First-principles data

| compound | case | method | remark | core-level Ru 3d5/2 binding energy (from the Fermi level, calibrated to one measured line) [eV] | core-level Ru 3d5/2 binding-energy shift (relative to the substrate's own line) [eV] |
|---|---|---|---|---|---|
| O-precovered Ru(0001) (0.25 ML, hcp sites, 2×2) | surface Ru atom (bonded to O and 9 Ru, and to I of the adsorbate; 1.1 Å below the adsorbate-free surface's top heavy atom; one of 3 alike) beside reacted HI (split into I (on Ru) and H (on Ru)), adsorbed at an areal density of 0.99/nm² | PBEsol ΔSCF on r²SCAN+rVV10 geometries | its lab check passed, but had no case like this; other products may be lower | 280.15 | 0.16 |